Zr10Ru3N6 (I4/mmm), (001) surface by r2SCAN => WF 1.8 eV
CdAg2SiSe3S (Cm) by r²SCAN+rVV10 => modulus of elasticity in shear 14 GPa, modulus of elasticity 38 GPa
Pd2La (I4/mmm) by r2SCAN => net magnetic moment μ 0.0 μB/atom
FeVW4Se12 (Pm) by r2SCAN => volume per atom 22 Å^3/atom
TiBi2O5 (P1) by HSE06 => computed VBM–CBM gap 3.9 eV
Bi4GaTi3Cs (P6/mmm) by r²SCAN+rVV10 (remark: the magnetic order is undecided) => net magnetic moment μ 0.2 μB/atom
Zn2TiO4 (R-3) by r²SCAN+rVV10, without spin-orbit coupling, over all directions => effective mass of electrons 0.69 m0
SnCrW (I4/mmm) by r2SCAN => formation enthalpy 0.2 eV atom⁻¹
ordered Mg0.8Zn0.2O (C2/m) by HSE06 => computed minimum direct band gap 5.76 eV
PtMg2Ca (Pnma), neutral Mg vacancy defect, under magnesium-rich conditions by r2SCAN => E_form 1.5 eV
La4Ba2LiCsNF15 (Cmmm) by r²SCAN+rVV10 => formation enthalpy -4.0 eV atom⁻¹
tetragonal perovskite PTO by r2SCAN => mass per unit volume 7.60 g cm⁻³, energy relative to competing phases -27 meV atom⁻¹, cohesive energy Ec 5.75 eV atom⁻¹ [measured: density = 7.9 g/cm³ (single crystal)]